{"formula": "MgYAuIn", "sg": "No. 216", "xc": "DFT-PBE", "E_form [eV atom⁻¹]": -0.57}